We ran HSE06 on Bi2NiO6 (space group Pbcn) and found that its computed smallest direct gap is 0.44 eV.